Q: What does LC-ωPBE-D3(BJ)/SMD//B3LYP-D4 give for the reaction SiH2(SiH3)-SiH3 + F⁻ (Si-Si cleavage, aqueous, Si cluster model) (1 further explicit water, etchant at 1 mol/L, associative path) (remark: this method missed its lab check; rough, as its top isn't a saddle; with so few waters the separated reactants lie too high, so the etchant seems too reactive)?
A: The Gibbs energy barrier at 25 °C (largest rise from the reactants or any minimum reached first) is 83.5 kJ/mol and the log10 of the Eyring rate per bond in s⁻¹ (25 °C, 1 mol/L of etchant) is -1.8.

Q: What does ωB97X-D3(BJ) give for the transition state of the gas-phase silylation MoH2Cp2 + SiH2Cl2 → MoH(SiHCl2)Cp2 + H2 (singlet path)?
A: The magnitude of the imaginary frequency is 464 cm-1, the H-Si distance (additional bond between the two reactants) is 1.86 Å, the H-Si Mayer bond order (additional bond between the two reactants) is 0.28 and the total Hirshfeld charge on the first reactant's atoms is 0.21 e.

Q: What does PBEsol (partly with r²SCAN force constants) + T-matrix give for the point defect Hf_{Ga} in cubic gallium(III) arsenide (in the q = +1 charge state) (remark: not checked against measurements; the defect's scattering is probably a little low; a weak resonance can come from the cell's size; from a small supercell, whose images affect the defect strongly)?
A: The resonant phonon-scattering frequency is 1.5 THz.

Task: estimate the rev-vdW-DF2//r²SCAN+rVV10 result for bis(ethylcyclopentadienyl)ruthenium adsorbed on a full inhibitor layer of butylphosphonic acid (bound by BuPO3H2 + OH* → PC4H10O3* + H2O; 5.4 per nm²), less one molecule per cell, on amorphous Al2O3 surface with an OH density of 7.2 nm⁻² (1.11 nm² supercell) (remark: not checked against measurements; one patch of a glass that a learned potential made; the reference layer relaxed to a lower form; the slab has a lower form).
Answer: molecular adsorption energy (negative if bound) -0.74 eV